Computed values

Calculations on the reaction H* + H* → H2(g) (recombinative desorption) at the two atoms of one dimer (Si-H and Si-H) on H-covered Si(001)-2×1, calculated in a cell of four dimers (lateral cell area of 1.18 nm²) with transition-state theory on HSE06-D3(BJ)//r2SCAN+rVV10 with a ωB97M-V cluster correction (remark: r2SCAN+rVV10 missed its lab check on barriers) yield a common logarithm of the reaction rate constant over the barrier (s⁻¹) at T = 400 °C of -7.5, a common logarithm of the reaction rate constant over the barrier (s⁻¹) at T = 600 °C of -2.7, a common logarithm of the reaction rate constant over the barrier (s⁻¹) at T = 800 °C of 0.3 and a common logarithm of the reaction rate constant over the barrier (s⁻¹) at T = 1000 °C of 2.4.
With transition-state theory on HSE06-D3(BJ)//r2SCAN+rVV10, we obtain for the etch step (*O)2HfF2 + HF(g) + H2O(g) → (*O)HfF3 + *OH + H2O(g) (HF breaking the Hf-O back bond, with H2O as the proton's relay; once the site has reacted with 1 HF; Hf in place of the reacting Si atom; the site also has a dative bond to *OH) on α-cristobalite SiO2(101) with 4.9 single silanols per nm² (1.63 nm² cell) (remark: r2SCAN+rVV10 missed its lab check on barriers; a lower path may exist; the products lie above the transition state; the saddle may be that of another motion) a log10 of the rate constant of crossing the barrier in s⁻¹ (from an intermediate, 25 °C) of 2.9, a log10 of the rate constant of crossing the barrier in s⁻¹ (from an intermediate, 250 °C) of 7.4 and a log10 of the rate constant of crossing the barrier in s⁻¹ (from an intermediate, 600 °C) of 9.8.